First-principles data

| Formula | Symmetry | Case | Theory | Remark | Result |
|---|---|---|---|---|---|
| cubic indium oxide | - | N in an interstitial position (N_i), charge +2, spin 1/2, about C1 symmetry, nucleus: In with 6 O at 2.10 to 2.27 Å, 2.85 Å from the atom with the most spin | HSE06 | the isotropic part lacks core polarization | ¹¹⁵In isotropic hyperfine constant 65.0 MHz; ¹¹⁵In anisotropic HF coupling A_aniso (A∥ = A_iso + 2A_aniso) 2.64 MHz |
| baddeleyite (zirconia) | - | Ge–Ge defect pair (GeZr–GeZr), charge -1, spin 1/2, about C1 symmetry, nucleus: O with 3 Zr at 2.13 to 2.24 Å and 1 Ge at 2.41 Å, 2.41 Å from the atom with the most spin | r2SCAN on HSE06 geometries | this charge is never the stable one | nuclear quadrupole coupling constant of ¹⁷O -0.93 MHz; net spin within the atom's Voronoi cell 0.086 electrons |
| bare Si(111), with adatoms and rest atoms (2×2) | - | In atom (in CH3In; bonded to C, and to 2 Si of the surface) of reacted InMe3 (split into CH3In (on Si) and 2 × CH3 (on Si)), coverage 0.65 per nm² | PBEsol ΔSCF on r2SCAN+rVV10 geometries | its lab check passed, but had no case like this; the real surface's full reconstruction is left out; its calibration, in a metal, may not carry over; other products may be lower | E_B(In 3d5/2) (adsorbate-free surface E_vac = 0, calibrated to one experimental line) 448.63 eV |
| amorphous multicomponent oxide with In, Ga and Zn cations in a mole ratio of 2:3:1 | - | O atom (bonded to 1 In and 2 Zn at 1.92 to 2.06 Å), sample 6, generated by quenching, no defect introduced | LAK on r2SCAN geometries | such values missed their lab check; a learned potential made the glass | ¹⁷O QCC (C_Q) 3.52 MHz |
| reaction Ti(CH3)2Cp2* → Ti(cyclo[CCHCHCHCH])(CH3)2(Cp)* + H* on Si-terminated C54-TiSi2(111) precovered with 8.8 Si per nm² | - | surface cell area 1.82 nm² | harmonic transition-state theory on rev-vdW-DF2 | this method missed its lab check on clean surfaces' barriers; a pose with a barely broken bond is lower; an adsorbed state may be short-lived; the search may have missed a lower arrangement of the layer; may be too fast, as any rise to the separated fragments isn't counted | log10 k_f(200 °C) in s⁻¹ 3.9; log10 k_f(300 °C) in s⁻¹ 5.4; log10 k_f(400 °C) in s⁻¹ 6.4 |
| Ag/Rh(110) (single adatom) | - | - | r2SCAN+rVV10 | this method missed its lab check on metal adatoms; the slab's magnetism may be an artefact | ΔE_ads from the free atom (negative = exothermic) -3.293 eV |
| outward diffusion of F at the Si-terminated IrSi(011) surface | - | axes b < a < c, the most weakly bound atom of an adsorbed layer of 5.1 F atoms/nm² (4 per cell), with the others left on the surface, from its most stable site up to 2.15 Å deep to that on the surface | rev-vdW-DF2 + harmonic transition-state theory | not checked against measurements; a host atom moved far off its site; a lower route may have been missed | log10 k (k in s⁻¹) at 200 °C -6.0; log10 k (k in s⁻¹) at 300 °C -2.7; log10 k (k in s⁻¹) at 400 °C -0.4 |
| Ga-Zn-O in the amorphous phase (Ga:Zn at. ratio 5:1) | - | Ga atom (bonded to 4 O; 3.98 Å from the defect) at interstitial H (charge -1; as a hydroxyl; nearest metals Ga at 2.3 Å, Ga at 2.4 Å, Ga at 2.4 Å, Zn at 2.7 Å and Ga at 3.1 Å) | r2SCAN | such values missed their lab check; a learned potential made the glass; metals trap two of the electrons; includes a lasting rearrangement of the glass; the sign means little, as η is near 1 | ⁷¹Ga quadrupole coupling constant (C_Q) 16.1 MHz; electric-field-gradient (EFG) asymmetry η 0.93 |
| ordered Hf0.5Zr0.5O2 | Pc | W–vacancy defect pair (WHf–VO), polar orthorhombic phase, Hf and Zr in alternate (001) planes, charge 0, spin 1, on the O site with 2 Hf and 2 Zr at a mean 2.19 Å, about C1 symmetry, nucleus: Hf with 6 O at 2.01 to 2.22 Å, 3.52 Å from the atom with the most spin | HSE06 | hardly checked against measurements for such a metal; the isotropic part lacks core polarization | ¹⁷⁷Hf A-tensor eigenvalue of smallest magnitude -7.54 MHz; intermediate-magnitude principal value of the ¹⁷⁷Hf hyperfine tensor -7.90 MHz; largest-magnitude principal value of the ¹⁷⁷Hf hyperfine tensor -9.63 MHz |
| amorphous In-Ga-Zn oxide (In:Ga:Zn = 3:2:1) | - | O atom (bonded to 1 In and 2 Ga at 1.83 to 2.11 Å), defect-free, quenched sample 6 | r2SCAN with semicore states | such values missed their lab check; a learned potential made the glass | ¹⁷O QCC (C_Q) 4.90 MHz |
| HCHO* → HCO* + H* on Ru(0001) already carrying 5.9 × 10¹⁴ C2H5/cm² | - | surface cell area 1.02 nm² | harmonic transition-state theory on r2SCAN+rVV10//rev-vdW-DF2 | the same calculation in rev-vdW-DF2 missed its lab check on clean surfaces' barriers | log10 k_f(200 °C) in s⁻¹ 13.0; log10 k_f(300 °C) in s⁻¹ 13.1; log10 k_f(400 °C) in s⁻¹ 13.1 |
| aluminum nitride | - | Ti–Zr defect pair (TiAl–ZrAl), charge +1, spin 1/2, about Cs symmetry, nucleus: Ti with 4 N at 1.94 to 2.07 Å, part of the defect and with the most spin | r2SCAN on HSE06 geometries | not checked against measurements | e²qQ/h of ⁴⁷Ti -25.7 MHz |
| ferroelectric orthorhombic (Pca2_1) Hf0.5Zr0.5O2(111) sandwiched between short-circuited Ir(111) electrodes | - | 6 cation planes thick, ordered alloy, fcc Ir strained to fit the film, abrupt single-domain model, polarization counted from cubic fluorite, with 1 O added for each outermost cation at its top interface, polarized toward the top interface | RPBE on r2SCAN+rVV10 geometries | not checked against measurements | change in electron barrier height at the top interface relative to the stoichiometric interface 0.77 eV |
| the aqueous equilibrium [Hf(OH)4(H2O)2] + C7H6O3 ⇌ [Hf(C7H4O3)(OH)2(H2O)3] + H2O | - | ligand, in any protonation state: salicylate | ωB97M-V/SMD//B3LYP-D4 with no outer waters | not checked against measurements, and ωB97M-V/SMD's mean absolute error on binding constants is 9.3 log units | logarithm of the equilibrium constant (log_10 K) at 25 °C 4.9; standard Gibbs energy of reaction (Δ_rG°) at 25 °C -28.2 kJ/mol |
| beta-silicon nitride | - | Ti–H defect pair (Ti_Si–H_i), overall spin moment 0 μB when the defect charge is -1, 1 μB when it is -2 | HSE06 | - | (-/2-) CTL above the VBM 4.56 eV; (-/2-) CTL below the CBM 1.21 eV |
| (V_O + 2F) defect near the interface of SiO2 on the polar surfaces of GaN | - | 1.4 Å into amorphous SiO2 from interface 2 (N face, (000-1), of GaN) | r2SCAN | one site in one model; shallow levels aren't counted | stable charge from the valence band maximum to the conduction band minimum of GaN 0.00 e |
| aqueous conversion of [Zr(C6H5O3)(OH)3(H2O)] (distorted octahedral, singlet, ligand bound by 1 carbonyl O and 1 phenolic O) to [Zr(C6H5O3)(OH)3(H2O)2] (pentagonal bipyramidal, singlet, ligand bound by 1 carbonyl O and 1 phenolic O) | - | balanced by liquid water; ligand, in any protonation state: maltolate | ωB97M-V/SMD//B3LYP-D4 with no outer waters | not checked against measurements | standard Gibbs energy change at 25 °C 25.6 kJ/mol |
| HCOOH adsorbed on GaN(0001), with NH2 on three in four of the top Ga atoms and NH3 on the rest | - | coverage 0.95 per nm², intact | rev-vdW-DF2//r2SCAN+rVV10 | not checked against measurements; the slab has an unscreened polarization field; at best metastable, as a reacted form is lower in r2SCAN+rVV10 | adsorption energy, negative when adsorption is favourable -0.55 eV |
| fluorinated monoclinic HfO2(001), with 7.6 bridging F per nm², then modified (added HF: 0.9 per nm²) | - | recoil ejection of OH from the surface, single 7.634 eV recoil event, entire OH fragment knocked perpendicularly away from the surface, initially held by 2 O–Hf bonds with its O atom 0.96 Å lower than the highest atom, lateral cell area 1.06 nm², 0 K | r2SCAN molecular dynamics | - | net restoring force F acting on the recoiling OH at 5.96 fs 4.42 eV/Å; net restoring force F acting on the recoiling OH at 12.97 fs 4.19 eV/Å; net restoring force F acting on the recoiling OH at 21.56 fs 2.72 eV/Å; net restoring force F acting on the recoiling OH at 33.56 fs 0.92 eV/Å; net restoring force F acting on the recoiling OH at 46.82 fs 0.66 eV/Å; net restoring force F acting on the recoiling OH at 63.74 fs 0.32 eV/Å |
| bixbyite lanthanum oxide | - | O-site Cl (ClO), under the most favourable growth conditions for the dopant, Δμ_Cl = -4.39 eV and Δμ_O = -6.12 eV relative to the elemental phases | r2SCAN with HSE06 band edges | not converged with the cell's size; not checked against measurements | ΔE_f(q = +1) with the Fermi energy at the VBM -2.57 eV; midgap formation energy -0.11 eV |
| am-Ga2O3 | - | Ga atom (bonded to 4 O; 3.40 Å from the defect) at an O vacancy holding one H (charge +1; as H on metal; the missing O was bonded to 3 Ga; nearest metals Ga at 1.9 Å, Ga at 2.2 Å, Ga at 2.6 Å, Ga at 2.7 Å and Ga at 2.9 Å) | r2SCAN | such values missed their lab check; a learned potential made the glass | ⁷¹Ga quadrupole coupling constant (C_Q) 18.0 MHz; electric-field-gradient (EFG) asymmetry η 0.70 |
| H/W(110) at a coverage of 7.1 atoms/nm² | - | recoil ejection of WH from the surface, whole WH group kicked away from the surface along its normal, ligands shared with neighbours included, 10 W-W, 2 W-H and 2 H-W surface bonds, W 1.07 Å below the topmost atom, 0.85 nm² slab cell at 0 K, single trajectory, 11.43 eV recoil, fragment = kicked atoms and clinging ligands, less whatever has broken away | r2SCAN molecular dynamics | - | upward displacement of the departing fragment at t = 16.19 fs 0.54 Å; upward displacement of the departing fragment at t = 31.59 fs 1.02 Å; upward displacement of the departing fragment at t = 50.23 fs 1.53 Å; upward displacement of the departing fragment at t = 71.83 fs 2.05 Å; upward displacement of the departing fragment at t = 95.65 fs 2.51 Å; upward displacement of the departing fragment at t = 127.57 fs 3.01 Å |
| bcc tantalum | - | substitutional Y (YTa) | RPBE | the same calculation in PBEsol missed its lab check | relaxation volume 8.9 Å^3; rate of change of formation energy with (110) in-plane biaxial tensile strain -103 meV/%; dE_f/dε (uniaxial stress ∥ [100], tensile ε > 0) -25 meV/% |
| amorphous multicomponent oxide with In, Ga and Zn cations in a mole ratio of 1:1:2 | - | Zn atom (bonded to 4 O; 3.77 Å from the defect) at an O vacancy (charge +2; the missing O was bonded to 2 In, 1 Ga and 1 Zn; nearest metals In at 2.3 Å, Zn at 2.5 Å, Ga at 2.8 Å, In at 2.8 Å and Ga at 3.0 Å) | LAK on r2SCAN geometries | such values missed their lab check; a learned potential made the glass | C_Q(⁶⁷Zn) -26.6 MHz |